r²SCAN run on FeB-type YNi (1 0 0) surface in Pnma, orthorhombic, NSP calculation finished: specific surface energy = 1.45 J/m²
r2SCAN+rVV10 run on LiY2Ru in Fm-3m, (111) surface finished: specific surface energy = 1.22 J/m²
r2SCAN+rVV10 run on HgTa2O6 (0001) surface in P-31m, trigonal finished: specific surface energy = 0.68 J/m²
r2SCAN+rVV10 run on Li2TlCl3 (1 1 0) surface in Immm, orthorhombic finished: specific surface energy = 0.34 J/m²